Simulation summary

GeC4Si3 in P3m1, at 20 GPa; GFN1-xTB (tight binding); mean electron mass: 0.49 electron masses